Formula	Space group	Method	Net moment [μB/atom]
BaCoIn₄Mg	#123	r2SCAN meta-GGA	0.00
tetragonal HLuO₂	-	r2SCAN+D4	0.00